Calculated properties

Within ωB97X-D3(BJ), the gas-phase ligand exchange Ni(acac)2 + Al(CH3)2Cl → Ni(acac)Cl + Al(acac)(CH3)2 (acac: acetylacetonate) (remark: a ground state's spin is unsure) is found to have a TS entropy for step 2 of 2 at 298 K and 1 bar relative to the separated reactants, triplet path of -231.6 J/(mol K) and a zero-point contribution to the transition-state enthalpy relative to the separated reactants, triplet path, step 2 of 2 of 8.1 kJ/mol.